Computed values

an adlayer of atomic Mo on Si-terminated tetragonal MoSi2(112), 1.24 nm² cell by RPBE//rev-vdW-DF2 (remark: not checked against measurements; at best metastable in rev-vdW-DF2; lies above a mixture of thinner and denser layers in rev-vdW-DF2; may be far too high, as forms that rebuild the surface were set aside) -> mean formation energy per adsorbate under Mo-rich conditions (μ_Mo of the bulk solid) at 11.3 nm⁻² 0.56 eV
OH/Mo(110), simulation cell of 1.12 nm² in the surface plane by optB88-vdW//rev-vdW-DF2 -> adlayer formation energy per adsorbate at 0.9/nm², with gaseous H₂O and H₂ as reference states -1.47 eV, adlayer formation energy per adsorbate at 2.7/nm², with gaseous H₂O and H₂ as reference states -1.48 eV, adlayer formation energy per adsorbate at 5.3/nm², with gaseous H₂O and H₂ as reference states -1.42 eV, adlayer formation energy per adsorbate at 8.0/nm², with gaseous H₂O and H₂ as reference states -1.39 eV, adlayer formation energy per adsorbate at 10.7/nm², with gaseous H₂O and H₂ as reference states -1.38 eV, adlayer formation energy per adsorbate at 14.3/nm², with gaseous H₂O and H₂ as reference states -1.26 eV
an adlayer of CH2CHCH2 on Ru(0001), 1.02 nm² cell by optB88-vdW//rev-vdW-DF2 -> adlayer formation energy per adsorbate at 6.9/nm², with gaseous CH₄ and H₂ as reference states 2.88 eV
an adlayer of atomic Si on Ni/Si-terminated NiSi(010) (axes b < a < c), 1.16 nm² cell by RPBE//rev-vdW-DF2 (remark: not checked against measurements) -> adlayer formation energy per adsorbate at 0.9/nm², with gaseous SiH₄ and H₂ as reference states -0.27 eV, adlayer formation energy per adsorbate at 3.5/nm², with gaseous SiH₄ and H₂ as reference states -0.21 eV, adlayer formation energy per adsorbate at 6.9/nm², with gaseous SiH₄ and H₂ as reference states -0.22 eV, adlayer formation energy per adsorbate at 13.9/nm², with gaseous SiH₄ and H₂ as reference states -0.09 eV
an adlayer of CH3O on Si-terminated PtSi(011) (axes b < a < c), 1.58 nm² cell by r2SCAN+rVV10//rev-vdW-DF2 (remark: not checked against measurements) -> adlayer energy of formation normalized per adsorbate, 0.6 adsorbates per nm², reference gases CH₄, H₂O and H₂ -0.58 eV, adlayer energy of formation normalized per adsorbate, 2.5 adsorbates per nm², reference gases CH₄, H₂O and H₂ -0.62 eV, adlayer energy of formation normalized per adsorbate, 3.8 adsorbates per nm², reference gases CH₄, H₂O and H₂ -0.62 eV, adlayer energy of formation normalized per adsorbate, 5.1 adsorbates per nm², reference gases CH₄, H₂O and H₂ -0.63 eV
SiH₃/W(110), simulation cell of 1.14 nm² in the surface plane by rev-vdW-DF2 (remark: lies above a mixture of thinner and denser layers in rev-vdW-DF2) -> adlayer formation energy per adsorbate at 1.8/nm², with gaseous SiH₄ and H₂ as reference states -2.41 eV, adlayer formation energy per adsorbate at 2.6/nm², with gaseous SiH₄ and H₂ as reference states -2.40 eV
an adlayer of atomic H on Si-terminated ZrSi2(021) (axes c < a < b), 0.92 nm² cell by rev-vdW-DF2 (remark: not checked against measurements; the surface itself rearranges) -> mean reaction energy per adsorbate for forming the adlayer from H₂(g), at 10.9 nm⁻² -0.22 eV, mean reaction energy per adsorbate for forming the adlayer from H₂(g), at 15.3 nm⁻² -0.16 eV, mean reaction energy per adsorbate for forming the adlayer from H₂(g), at 22.9 nm⁻² -0.06 eV
an adlayer of SiH3 on Si-terminated CoSi2(111), 1.12 nm² cell by optB88-vdW//rev-vdW-DF2 (remark: not checked against measurements) -> adlayer formation energy per adsorbate at 0.9/nm², with gaseous SiH₄ and H₂ as reference states -0.81 eV, adlayer formation energy per adsorbate at 1.8/nm², with gaseous SiH₄ and H₂ as reference states -0.82 eV, adlayer formation energy per adsorbate at 2.7/nm², with gaseous SiH₄ and H₂ as reference states -0.76 eV, adlayer formation energy per adsorbate at 3.6/nm², with gaseous SiH₄ and H₂ as reference states -0.71 eV, adlayer formation energy per adsorbate at 4.5/nm², with gaseous SiH₄ and H₂ as reference states -0.68 eV, adlayer formation energy per adsorbate at 5.4/nm², with gaseous SiH₄ and H₂ as reference states -0.60 eV
an adlayer of CHC on Al-terminated Al3Ta(110), 1.4 nm² cell by RPBE//rev-vdW-DF2 (remark: not checked against measurements; the surface itself rearranges; at best metastable in rev-vdW-DF2) -> adlayer formation energy per adsorbate at 11.5/nm², with gaseous CH₄ and H₂ as reference states 4.32 eV
nickel (111) substrate carrying an adsorbed layer of atomic silicon, simulation cell of 0.85 nm² in the surface plane by rev-vdW-DF2 (remark: not checked against measurements; at best metastable in rev-vdW-DF2) -> adlayer formation energy per adsorbate at 15.3/nm², with gaseous SiH₄ and H₂ as reference states -0.82 eV, adlayer formation energy per adsorbate at 16.5/nm², with gaseous SiH₄ and H₂ as reference states -0.73 eV
an adlayer of atomic C on Al-terminated NiAl(100), 1.0 nm² cell by rev-vdW-DF2 (remark: not checked against measurements; the surface itself rearranges; at best metastable in rev-vdW-DF2) -> adlayer formation energy per adsorbate at 10.0/nm², with gaseous CH₄ and H₂ as reference states 1.91 eV
adlayer of CoCp on Al/Co-terminated CoAl(110), simulation cell of 1.6 nm² in the surface plane by RPBE//rev-vdW-DF2 (remark: not checked against measurements; a forced packing, past saturation; may include the slab's own magnetism; the program warned about an electronic state) -> ΔE_f per adsorbate at 5.0 nm^-2 vs. Co(s), CH₄(g), H₂(g), mean 7.63 eV
an adlayer of CN on Al/Rh-terminated RhAl(110), 1.01 nm² cell by optB88-vdW//rev-vdW-DF2 (remark: not checked against measurements; at best metastable in rev-vdW-DF2; lies above a mixture of thinner and denser layers in rev-vdW-DF2; may be far too high, as forms that rebuild the surface were set aside) -> adlayer energy of formation normalized per adsorbate, 12.9 adsorbates per nm², reference gases CH₄, NH₃ and H₂ 3.37 eV
Ti adlayer on the Si-terminated C54 TiSi₂(111) surface, simulation cell of 1.36 nm² in the surface plane by RPBE//rev-vdW-DF2 (remark: not checked against measurements; lies above a mixture of thinner and denser layers in rev-vdW-DF2; the program warned about an electronic state; may be far too high, as forms that rebuild the surface were set aside) -> mean formation energy per adsorbate under Ti-rich conditions (μ_Ti of the bulk solid) at 13.2 nm⁻² 0.06 eV
NH₂* on Si-terminated tetragonal WSi₂(112), simulation cell of 1.24 nm² in the surface plane by optB88-vdW//rev-vdW-DF2 (remark: not checked against measurements; the surface itself rearranges) -> adlayer formation energy per adsorbate at 4.8/nm², with gaseous NH₃ and H₂ as reference states -0.99 eV, adlayer formation energy per adsorbate at 6.4/nm², with gaseous NH₃ and H₂ as reference states -0.95 eV, adlayer formation energy per adsorbate at 7.2/nm², with gaseous NH₃ and H₂ as reference states -0.90 eV, adlayer formation energy per adsorbate at 9.6/nm², with gaseous NH₃ and H₂ as reference states -0.79 eV, adlayer formation energy per adsorbate at 11.3/nm², with gaseous NH₃ and H₂ as reference states -0.71 eV, adlayer formation energy per adsorbate at 12.9/nm², with gaseous NH₃ and H₂ as reference states -0.61 eV
an adlayer of SiH on Si-terminated TiSi(210) (axes b < c < a), 0.97 nm² cell by RPBE//rev-vdW-DF2 (remark: not checked against measurements) -> adlayer formation energy per adsorbate at 14.4/nm², with gaseous SiH₄ and H₂ as reference states 0.15 eV, adlayer formation energy per adsorbate at 15.4/nm², with gaseous SiH₄ and H₂ as reference states 0.26 eV
N adatom overlayer on Al-terminated CuAl₂(001) (θ phase), simulation cell of 1.46 nm² in the surface plane by RPBE//rev-vdW-DF2 (remark: not checked against measurements; the surface itself rearranges) -> mean reaction energy per adsorbate for forming the adlayer from N₂(g), at 10.9 nm⁻² -1.30 eV, mean reaction energy per adsorbate for forming the adlayer from N₂(g), at 13.7 nm⁻² -0.99 eV
adlayer of tmm on Al/Ru-terminated RuAl(110), 1.01 nm² cell, tmm: trimethylenemethane by RPBE//rev-vdW-DF2 (remark: not checked against measurements) -> adlayer formation energy per adsorbate at 1.0/nm², with gaseous CH₄ and H₂ as reference states 4.23 eV, adlayer formation energy per adsorbate at 2.0/nm², with gaseous CH₄ and H₂ as reference states 4.38 eV, adlayer formation energy per adsorbate at 3.0/nm², with gaseous CH₄ and H₂ as reference states 4.62 eV, adlayer formation energy per adsorbate at 3.9/nm², with gaseous CH₄ and H₂ as reference states 5.09 eV
an adlayer of atomic N on Si-terminated HfSi(210) (axes b < c < a), 1.07 nm² cell by rev-vdW-DF2 (remark: not checked against measurements; the surface itself rearranges; at best metastable in rev-vdW-DF2; lies above a mixture of thinner and denser layers in rev-vdW-DF2) -> mean reaction energy per adsorbate for forming the adlayer from N₂(g), at 12.2 nm⁻² -1.06 eV, mean reaction energy per adsorbate for forming the adlayer from N₂(g), at 13.1 nm⁻² -1.11 eV
I adlayer on the mixed Al/Sc-terminated Al₃Sc(111) surface, simulation cell of 1.16 nm² in the surface plane by r2SCAN+rVV10//rev-vdW-DF2 (remark: not checked against measurements) -> mean reaction energy per adsorbate for forming the adlayer from I2(g), at 0.9 nm⁻² -2.05 eV, mean reaction energy per adsorbate for forming the adlayer from I2(g), at 1.7 nm⁻² -2.06 eV, mean reaction energy per adsorbate for forming the adlayer from I2(g), at 2.6 nm⁻² -2.04 eV, mean reaction energy per adsorbate for forming the adlayer from I2(g), at 3.4 nm⁻² -2.02 eV, mean reaction energy per adsorbate for forming the adlayer from I2(g), at 4.3 nm⁻² -1.96 eV, mean reaction energy per adsorbate for forming the adlayer from I2(g), at 5.2 nm⁻² -1.91 eV
IrSi(011) (Si termination, axes b < a < c) with a CH₂CHCH₂ adlayer, simulation cell of 1.57 nm² in the surface plane by RPBE//rev-vdW-DF2 (remark: not checked against measurements) -> adlayer formation energy per adsorbate at 0.6/nm², with gaseous CH₄ and H₂ as reference states 2.93 eV, adlayer formation energy per adsorbate at 7.6/nm², with gaseous CH₄ and H₂ as reference states 4.30 eV
iridium (211) substrate carrying an adsorbed layer of atomic carbon, simulation cell of 1.09 nm² in the surface plane by r2SCAN+rVV10//rev-vdW-DF2 (remark: the surface itself rearranges; at best metastable in rev-vdW-DF2; lies above a mixture of thinner and denser layers in rev-vdW-DF2; may be far too high, as forms that rebuild the surface were set aside) -> adlayer formation energy per adsorbate at 12.8/nm², with gaseous CH₄ and H₂ as reference states 2.16 eV
H/Mo₃Si(110) adlayer system with atomic H on the Si termination, simulation cell of 1.35 nm² in the surface plane by optB88-vdW//rev-vdW-DF2 (remark: not checked against measurements; at best metastable in rev-vdW-DF2) -> mean reaction energy per adsorbate for forming the adlayer from H₂(g), at 20.7 nm⁻² -0.08 eV
F/NbSi₂(101̄2) adlayer system with atomic F on the Si termination, simulation cell of 1.53 nm² in the surface plane by optB88-vdW//rev-vdW-DF2 (remark: not checked against measurements) -> mean reaction energy per adsorbate for forming the adlayer from F₂(g), at 0.7 nm⁻² -4.02 eV, mean reaction energy per adsorbate for forming the adlayer from F₂(g), at 2.0 nm⁻² -4.03 eV